{"compound": "GaSc3O6", "space_group": "R-3", "system": "neutral Sc vacancy (site 2 of 2), 40-atom cell, from the pure elements", "method": "SevenNet-0+D3(BJ) (machine-learned potential)", "defect formation energy [eV]": 12.48}